C segregant at the coincidence interface between Rh(111) and β-Si3N4(0001), 1 solute per 1.56 nm², 25:3 surface unit cell match, twist angle 30°, Si3N4 strain 2% and 2% by r2SCAN (remark: this method missed its lab check; an idealized interface, with no sites tried inside the Si3N4; the host has moments that may be an artifact) -> solute-induced change in the work of separation per solute atom in the Rice-Wang model, solute on the Rh side after fracture (negative = embrittling) 0.09 eV, change in work of separation per area for cleavage that leaves the solute on rhodium 0.01 J/m2
Sc solute at the (10-11)[1-210] symmetrical tilt grain boundary in hcp Ru, solute concentration at the boundary of 1 atom/0.66 nm² by PBEsol (remark: only its sign in r2SCAN was checked against measurements) -> Rice-Wang change in work of separation per solute atom, solute left in its as-cleaved position (negative if embrittling) -0.99 eV
Re solute at the Σ9(221)[1-10] STGB in bcc Mo, solute concentration at the boundary of 1 atom/0.89 nm² by RPBE (remark: only its sign in r2SCAN was checked against measurements) -> ΔW_sep per solute atom (Rice-Wang), solute at the most stable site of either fracture surface, negative for embrittlement 0.30 eV
Cl substituting for Rh at the Σ5 (310)[001] symmetric tilt grain boundary in CsCl-type RhAl, one solute atom per 0.84 nm² by PBEsol (remark: not checked against measurements) -> ΔW_sep per solute atom (Rice-Wang), solute at the most stable site of either fracture surface, negative for embrittlement -4.05 eV
O at the Σ5 (001) twist grain boundary in fcc Ir, one solute atom per 0.74 nm² by PBEsol (remark: only its sign in r2SCAN was checked against measurements) -> ΔW_sep per solute atom (Rice-Wang), solute at the most stable site of either fracture surface, negative for embrittlement -2.70 eV
Ni at the fcc Rh Σ5 (210)[001] symmetric tilt GB, solute concentration at the boundary of 1 atom/0.81 nm² by r2SCAN (remark: only its sign was checked against measurements; the host has moments that may be an artifact) -> ΔW_sep per solute atom (Rice-Wang), solute at the most stable site of either fracture surface, negative for embrittlement -0.22 eV, areal change in separation energy caused by the solute, for the most favorable site on either fracture surface -0.04 J/m2
S substituting for Si at the metastable form of the coincidence interface of C54 TiSi2(001) with N-terminated TiN(111), one solute atom per 1.38 nm², matched at 7:19 surface cells, rotated by 4.2°, TiN strained by -3.1% and -3.6%, with a the shortest axis and c the longest by PBEsol (remark: the same calculation in r2SCAN missed its lab check; an idealized interface, with no sites tried inside the TiN; the clean interface may be only metastable; the conductor would break within itself first; the fracture surfaces are metastable) -> change in ideal work of separation per segregant atom, Rice-Wang thermodynamic model, segregant on the TiSi2 fracture surface (negative if embrittling) -1.88 eV
sulfur atom replacing aluminum at the Σ3 [1-10](112) symmetric tilt grain boundary in RuAl of CsCl type, solute concentration at the boundary of 1 atom/0.87 nm² by PBEsol (remark: not checked against measurements) -> ΔW_sep per solute atom (Rice-Wang), solute at the most stable site of either fracture surface, negative for embrittlement -1.55 eV
Al substituting for Si at the coincidence interface of C54 TiSi2(001) with Si-terminated 3C-SiC(111), one solute atom per 0.59 nm², matched at 3:7 surface cells, rotated by 10.7°, SiC strained by 1.6% and 1%, with a the shortest axis and c the longest by r2SCAN (remark: this method missed its lab check; an idealized interface, with no sites tried inside the SiC; includes a transfer of charge that parted faces wouldn't have) -> change in ideal work of separation per segregant atom, Rice-Wang thermodynamic model, segregant on the SiC fracture surface (negative if embrittling) -0.24 eV, shift in the work of separation per unit interface area due to segregation, for cleavage leaving the solute on SiC -0.07 J/m2
molybdenum atom replacing aluminum at the Σ3 [1-10](111) symmetric tilt grain boundary in NiAl of CsCl type, solute concentration at the boundary of 1 atom/0.57 nm² by RPBE (remark: not checked against measurements) -> Rice-Wang change in work of separation per solute atom, solute left in its as-cleaved position (negative if embrittling) 1.11 eV
fcc Cu Σ17(410)[001] STGB with a solute Co atom, solute concentration at the boundary of 1 atom/0.79 nm² by RPBE (remark: only its sign in r2SCAN was checked against measurements) -> ΔW_sep per solute atom (Rice-Wang), solute at the most stable site of either fracture surface, negative for embrittlement -0.11 eV
Cl substituting for Al at the coincidence interface of Al3Sc(111) with Si-terminated 3C-SiC(111), one solute atom per 1.16 nm², matched at 4:13 surface cells, rotated by 13.9°, SiC strained by 4.1% and 4.1% by r2SCAN (remark: this method missed its lab check; an idealized interface, with no sites tried inside the SiC; the conductor would break within itself first) -> change in ideal work of separation per segregant atom, Rice-Wang thermodynamic model, segregant on the Al3Sc fracture surface (negative if embrittling) -1.63 eV, shift in the work of separation per unit interface area due to segregation, for cleavage leaving the solute on Al3Sc -0.23 J/m2
interstitial H at the metastable form of the Σ5 (310)[001] symmetric tilt grain boundary in θ-CuAl2, solute concentration at the boundary of 1 atom/0.91 nm² by r2SCAN (remark: not checked against measurements; a lower structure may exist) -> Rice-Wang change in work of separation per solute atom, solute left in its as-cleaved position (negative if embrittling) -0.04 eV, W_sep(segregated) − W_sep(clean), as-cleaved solute position -0.01 J/m2, energy to move an interstitial solute from bulk CuAl2 to the free surface, solute as found on cleavage (negative if bound) -0.31 eV
S substituting for Si at the coincidence interface of tetragonal MoSi2(110) with bcc Ta(110), one solute atom per 1.06 nm², matched at 3:7 surface cells, rotated by 24.7°, Ta strained by 1.4% and -3.1% by r2SCAN (remark: this method missed its lab check; an idealized interface, with no sites tried inside the Ta; the conductor would break within itself first) -> solute-induced change in the work of separation per solute atom in the Rice-Wang model, solute on the Ta side after fracture (negative = embrittling) -3.16 eV, change in work of separation per area for cleavage that leaves the solute on tantalum -0.48 J/m2
O impurity at the Sigma 11 (113) symmetric tilt boundary about [1-10] in fcc Al, solute concentration at the boundary of 1 atom/0.93 nm² by RPBE (remark: only its sign in r2SCAN was checked against measurements) -> ΔW_sep per solute atom (Rice-Wang), solute at the most stable site of either fracture surface, negative for embrittlement -0.47 eV
O at the Rh/TiN coincidence phase boundary with (111) planes facing each other and N-terminated TiN, 1 solute per 1.00 nm², 16:13 surface unit cell match, twist angle 13.9°, TiN strain -0.4% and -0.4% by r2SCAN (remark: this method missed its lab check; an idealized interface, with no sites tried inside the TiN; the host has moments that may be an artifact) -> change in ideal work of separation per segregant atom, Rice-Wang thermodynamic model, segregant on the TiN fracture surface (negative if embrittling) -0.63 eV, shift in the work of separation per unit interface area due to segregation, for cleavage leaving the solute on TiN -0.10 J/m2
F atom in an interstitial site at the Σ5 (310) symmetric tilt grain boundary with tilt axis [001] in fluorite CoSi2, solute concentration at the boundary of 1 atom/0.89 nm² by PBEsol (remark: not checked against measurements; the fracture surfaces are metastable) -> ΔW_sep per solute atom (Rice-Wang), solute at the most stable site of either fracture surface, negative for embrittlement -2.25 eV
Sn at the Rh/α-Al2O3 coincidence phase boundary, (111) plane of Rh against the Al-terminated (0001) plane of α-Al2O3, 1 solute per 0.75 nm², 3:1 surface unit cell match, twist angle 30°, Al2O3 strain -2.2% and -2.2% by r2SCAN (remark: this method missed its lab check; an idealized interface, with no sites tried inside the Al2O3; the cell's two interfaces act on each other across the thin layer; a lower structure may exist; a lower, rearranged form isn't counted; the host has moments that may be an artifact) -> solute-induced change in the work of separation per solute atom in the Rice-Wang model, solute on the Rh side after fracture (negative = embrittling) -1.08 eV, change in work of separation per area for cleavage that leaves the solute on rhodium -0.23 J/m2
Ti at the coincidence-site interface joining Mo(001) to TiN(001), 1 solute per 0.79 nm², 8:9 surface unit cell match, twist angle 45°, TiN strain -0.7% and -0.7% by r2SCAN (remark: this method missed its lab check; an idealized interface, with no sites tried inside the TiN) -> solute-induced change in the work of separation per solute atom in the Rice-Wang model, solute on the Mo side after fracture (negative = embrittling) -0.06 eV, change in work of separation per area for cleavage that leaves the solute on molybdenum -0.01 J/m2
interstitial N at the (103)[010] symmetric tilt grain boundary in C11b MoSi2, one solute atom per 0.99 nm² by RPBE (remark: not checked against measurements) -> ΔW_sep per solute atom (Rice-Wang), solute at the most stable site of either fracture surface, negative for embrittlement -2.78 eV
hydrogen at the coincidence-lattice interface between Ru(0001) and the N-terminated (0001) face of WC-type TaN, 1 solute per 1.01 nm², 16:13 surface unit cell match, twist angle 13.9°, TaN strain 2.2% and 2.2% by r2SCAN (remark: this method missed its lab check; an idealized interface, with no sites tried inside the TaN; the fracture surfaces are metastable) -> solute-induced change in the work of separation per solute atom in the Rice-Wang model, solute on the Ru side after fracture (negative = embrittling) -0.99 eV, change in work of separation per area for cleavage that leaves the solute on ruthenium -0.16 J/m2
Co at the Cu/TiN coincidence phase boundary with (111) planes facing each other and N-terminated TiN, 1 solute per 0.66 nm², 4:3 surface unit cell match, twist angle 30°, TiN strain -2.4% and -2.4% by RPBE (remark: the same calculation in r2SCAN missed its lab check; an idealized interface, with no sites tried inside the TiN) -> solute-induced change in the work of separation per solute atom in the Rice-Wang model, solute on the Cu side after fracture (negative = embrittling) 0.35 eV
Si at the Ir/TiN coincidence phase boundary with (111) planes facing each other and N-terminated TiN, 1 solute per 1.02 nm², 16:13 surface unit cell match, twist angle 13.9°, TiN strain 0.8% and 0.8% by r2SCAN (remark: this method missed its lab check; an idealized interface, with no sites tried inside the TiN) -> change in ideal work of separation per segregant atom, Rice-Wang thermodynamic model, segregant on the TiN fracture surface (negative if embrittling) 0.41 eV, shift in the work of separation per unit interface area due to segregation, for cleavage leaving the solute on TiN 0.06 J/m2
Pd at the Cu(111)/TaN(0001) coincidence interface with Ta-terminated WC-type TaN, 1 solute per 0.66 nm², 4:3 surface unit cell match, twist angle 30°, TaN strain -0.6% and -0.6% by PBEsol (remark: the same calculation in r2SCAN missed its lab check; an idealized interface, with no sites tried inside the TaN; the conductor would break within itself first) -> solute-induced change in the work of separation per solute atom in the Rice-Wang model, solute on the Cu side after fracture (negative = embrittling) 0.08 eV
S at the Cu(111)/α-quartz SiO2(0001) coincidence interface with O-terminated SiO2, 1 solute per 0.66 nm², 4:1 surface unit cell match, twist angle 0°, SiO2 strain 2.8% and 2.8% by PBEsol (remark: the same calculation in r2SCAN missed its lab check; an idealized interface, with no sites tried inside the SiO2; the conductor would break within itself first; the bare oxygen-rich face may have a lower form) -> solute-induced change in the work of separation per solute atom in the Rice-Wang model, solute on the Cu side after fracture (negative = embrittling) -1.44 eV
Cu(111)/bcc Ta(110) CSL heterointerface containing Co, one impurity atom per 0.78 nm², near-coincidence match of 14:10 surface cells, in-plane rotation 10.2°, misfit accommodated by straining the tantalum 3.1% and -2.7% by PBEsol (remark: the same calculation in r2SCAN missed its lab check; an idealized interface, with no sites tried inside the Ta; the conductor would break within itself first) -> solute-induced change in the work of separation per solute atom in the Rice-Wang model, solute on the Cu side after fracture (negative = embrittling) 0.55 eV
S substituting for Al at the coincidence interface of Al3Sc(111) with N-terminated TiN(111), one solute atom per 0.87 nm², matched at 1:4 surface cells, rotated by 0°, TiN strained by -3.4% and -3.4% by PBEsol (remark: the same calculation in r2SCAN missed its lab check; an idealized interface, with no sites tried inside the TiN; the conductor would break within itself first) -> change in ideal work of separation per segregant atom, Rice-Wang thermodynamic model, segregant on the Al3Sc fracture surface (negative if embrittling) -1.25 eV
Zn at the coincidence-site-lattice (CSL) interface of Cu(111) and trigonal Ta2N(0001) with Ta termination, 1 solute per 0.72 nm², 13:9 surface unit cell match, twist angle 13.9°, Ta2N strain -1.2% and -1.2% by PBEsol (remark: the same calculation in r2SCAN missed its lab check; an idealized interface, with no sites tried inside the Ta2N; the conductor would break within itself first) -> change in ideal work of separation per segregant atom, Rice-Wang thermodynamic model, segregant on the Ta2N fracture surface (negative if embrittling) 0.02 eV
Pt solute at the CSL-matched Cu(111)‖Ru(0001) interface, one impurity atom per 0.72 nm², near-coincidence match of 13:12 surface cells, in-plane rotation 16.1°, misfit accommodated by straining the ruthenium -2.7% and -2.7% by PBEsol (remark: the same calculation in r2SCAN missed its lab check; an idealized interface, with no sites tried inside the Ru; the conductor would break within itself first) -> solute-induced change in the work of separation per solute atom in the Rice-Wang model, solute on the Ru side after fracture (negative = embrittling) 1.16 eV
C at the Ru/TiN coincidence phase boundary, (0001) plane of Ru against the Ti-terminated (111) plane of TiN, 1 solute per 1.01 nm², 16:13 surface unit cell match, twist angle 13.9°, TiN strain 0.3% and 0.3% by r2SCAN (remark: this method missed its lab check; an idealized interface, with no sites tried inside the TiN; the conductor would break within itself first) -> change in ideal work of separation per segregant atom, Rice-Wang thermodynamic model, segregant on the TiN fracture surface (negative if embrittling) 0.32 eV, shift in the work of separation per unit interface area due to segregation, for cleavage leaving the solute on TiN 0.05 J/m2
O-doped Ru(0001)/bilayer graphene coincidence interface, one solute atom in 0.82 nm², cells matched 13:16 at the surfaces, in-plane twist 13.9°, graphene strains -1% and -1% by RPBE+D4 (remark: the same calculation in r2SCAN missed its lab check; an idealized interface, with no sites tried inside the graphene) -> Rice-Wang strengthening energy per solute atom (negative if embrittling) with the solute on the graphene fracture surface 2.94 eV
C impurity at the Ru(0001)/Ti(0001) CSL interface, one impurity atom per 1.01 nm², near-coincidence match of 16:13 surface cells, in-plane rotation 13.9°, misfit accommodated by straining the titanium 2.2% and 2.2% by RPBE (remark: the same calculation in r2SCAN missed its lab check; an idealized interface, with no sites tried inside the Ti; a lower, rearranged form isn't counted; the conductor would break within itself first) -> solute-induced change in the work of separation per solute atom in the Rice-Wang model, solute on the Ru side after fracture (negative = embrittling) 0.28 eV